[r2SCAN with HSE06's shift] amorphous Ge44In11Se27Te18 (remark: a learned potential made the glass): index of refraction (n) for 1550 nm light = 4.337
[r2SCAN+rVV10] amorphous Al38Zr35Si27 oxide (remark: a learned potential made the glass): specific heat capacity in the harmonic approximation at 100 K = 0.208 kJ/(kg K), specific heat capacity in the harmonic approximation at 150 K = 0.337 kJ/(kg K), specific heat capacity in the harmonic approximation at 200 K = 0.443 kJ/(kg K), specific heat capacity in the harmonic approximation at 250 K = 0.529 kJ/(kg K), specific heat capacity in the harmonic approximation at 300 K = 0.596 kJ/(kg K), specific heat capacity in the harmonic approximation at 400 K = 0.689 kJ/(kg K)
[r2SCAN+rVV10] amorphous Hf51Al49 oxynitride with 34% N (remark: a learned potential made the glass; this method failed its lab check; its conductivities tend to be low): AF thermal conductivity at 600 K = 1.01 W m⁻¹ K⁻¹
[DFT (r2SCAN)] amorphous 55Ta2O5-7.8GeO2-37.2TeO2 (mol%) (remark: a learned potential made the glass): static dielectric constant = 19.263
[r2SCAN+rVV10] amorphous 74.1SiO2-9.4Al2O3-8.2B2O3-8.2ZrO2 (mol%) (remark: a learned potential made the glass): specific heat capacity in the harmonic approximation at 500 K = 0.935 kJ/(kg K), specific heat capacity in the harmonic approximation at 600 K = 0.996 kJ/(kg K)
[r2SCAN+rVV10] amorphous 69.5ZrO2-15.8SiO2-5.3Al2O3-9.5TiO2 (mol%) (remark: a learned potential made the glass): density = 4.67 g/cm^3
[r2SCAN+rVV10] amorphous 80SiO2-20ZnO (mol%) (remark: a learned potential made the glass): density = 2.613 g/cm^3, modulus of elasticity = 58.406 GPa, mean cation coordination number = 3.919, avg. bond length = 1.681 Å, formation energy = -2.736 eV per atom
[r2SCAN+rVV10] amorphous 63HfO2-21.2Al2O3-15.8TiO2 (mol%) (remark: a learned potential made the glass): specific heat capacity in the harmonic approximation at 100 K = 0.135 kJ/(kg K), specific heat capacity in the harmonic approximation at 150 K = 0.212 kJ/(kg K), specific heat capacity in the harmonic approximation at 200 K = 0.277 kJ/(kg K), specific heat capacity in the harmonic approximation at 250 K = 0.327 kJ/(kg K), specific heat capacity in the harmonic approximation at 300 K = 0.366 kJ/(kg K), specific heat capacity in the harmonic approximation at 400 K = 0.416 kJ/(kg K)
[hybrid DFT (HSE06)] a-Hf16.67Si16.67O66.67, Nb dopant on a Si site (NbSi), avg. over sites (remark: this method failed its lab check; a learned potential made the glass): effective electron–electron correlation energy U (charge state 0) = 0.87 eV
[DFT (r2SCAN)] a-In–Ga–Zn–O (14.3 at.% In, 14.3 at.% Ga, 14.3 at.% Zn and 57.1 at.% O), In_{Ga}, site-to-site average (remark: the same calculation in HSE06 failed its lab check; a learned potential made the glass): (0/+1) CTL above the VBM = -0.16 eV
[r2SCAN with HSE06's shift] a-Sb10Te82Se8 (remark: a learned potential made the glass): index of refraction (n) for 1550 nm light = 5.049
[r2SCAN+rVV10] amorphous Sn59Mg21Si20 oxide (remark: a learned potential made the glass): specific heat capacity in the harmonic approximation at 500 K = 0.551 kJ/(kg K), specific heat capacity in the harmonic approximation at 600 K = 0.573 kJ/(kg K)
[r2SCAN+rVV10] amorphous 73.4SiO2-20.3Al2O3-6.3B2O3 (mol%) (remark: a learned potential made the glass): density = 2.366 g/cm^3, modulus of elasticity = 77.354 GPa, mean cation coordination number = 4.014, avg. bond length = 1.660 Å, formation energy = -2.966 eV per atom
[r2SCAN+rVV10] a-La0.62Hf0.38O1.449N0.161 (remark: a learned potential made the glass): Cahill-Pohl lower limit to the thermal conductivity at 300 K = 0.72 W m⁻¹ K⁻¹, high-T Cahill-Watson-Pohl minimum thermal conductivity = 0.77 W m⁻¹ K⁻¹, compressional wave velocity = 4.27 km s⁻¹, transverse speed of sound = 2.19 km s⁻¹
[r2SCAN+rVV10] amorphous 68.1Al2O3-27.6HfO2-4.3Ta2O5 (mol%) (remark: a learned potential made the glass; this method failed its lab check; its conductivities tend to be low): AF thermal conductivity at 600 K = 1.44 W m⁻¹ K⁻¹
[r2SCAN+rVV10] a-Ge46Se49Te5 (remark: a learned potential made the glass): specific heat capacity in the harmonic approximation at 500 K = 0.312 kJ/(kg K), specific heat capacity in the harmonic approximation at 600 K = 0.314 kJ/(kg K)
[hybrid DFT (HSE06)] a-Al40O60, Y dopant on an Al site (YAl), avg. over sites (remark: this method missed its lab check; a learned potential made the glass; only 3 of 6 sites gave a value): unrelaxed charge transition level from E_VBM, -1 → 0 in the -1 geometry = 3.63 eV, E_CBM − ε_vert(-1→0) = 1.83 eV
[DFT (r2SCAN)] amorphous Fe54Co20P17B9 alloy (remark: a learned potential made the glass): density = 7.24 g/cm^3
[a learned potential] a-Si0.81Ta0.19O1.323N0.515: density = 3.569 g/cm^3, total atomic number density = 71.326 atoms/nm³, mean cation coordination number = 4.175
[DFT (r2SCAN)] amorphous La2Hf2O7, N on O's site, mean over sites (remark: the same calculation in HSE06 failed its lab check; a learned potential made the glass): (0/+1) CTL above the VBM = 1.33 eV, (-1/0) CTL above the VBM = 1.44 eV, (-1/+1) CTL above the VBM = 1.38 eV
[DFT (r2SCAN)] a-Si0.87B0.13O0.648N0.858 (remark: a learned potential made the glass): static dielectric constant = 6.350
[r2SCAN+rVV10] amorphous Sn60Ga21Al19 oxide (remark: a learned potential made the glass; this method failed its lab check; its conductivities tend to be low): AF thermal conductivity at 300 K = 0.844 W m⁻¹ K⁻¹, thermal diffusivity (300 K) = 0.337 mm²/s
[hybrid DFT (HSE06)] a-Hf33.33O66.67, S dopant on a Hf site (SHf), avg. over sites (remark: this method failed its lab check; a learned potential made the glass): (+1/+2) CTL above the VBM = 3.92 eV, (+1/+2) CTL below the CBM = 1.69 eV, (0/+1) CTL above the VBM = 1.14 eV, (0/+1) CTL below the CBM = 4.47 eV, (-1/0) CTL above the VBM = 4.13 eV, (-1/0) CTL below the CBM = 1.49 eV
[r2SCAN+rVV10] amorphous Si63Mg37 oxide (remark: a learned potential made the glass): density = 2.60 g/cm^3